First-principles data

We ran r2SCAN on CsCl-type HgHo (remark: 4f moments left out) and found that its magnetic moment is 0.00 μB/atom.
We ran r2SCAN on GeLa2Ni in Amm2 and found that its magnetic moment is 0.00 μB/atom.